Computed values

We ran PET-OMat-S (machine-learned potential) on GaY3 (P4/mmm, #123) and found that its average volume per atom is 28.1 Å³ per atom.
We ran DFT-r2SCAN on CsRbK2S2 (P4mm) and found that its average volume per atom is 34.9 Å³ per atom.
When In5N4P (R3m, #160) (-2.25% [0001] uniaxial strain) is calculated with DFT-HSE06, the average volume per atom is 17.0 Å³ per atom.
When HgW8 (I4/mmm, #139) (+1.2% [001] uniaxial strain) is calculated with CHGNet 0.3.0 (machine-learned potential), the average volume per atom is 16.5 Å³ per atom.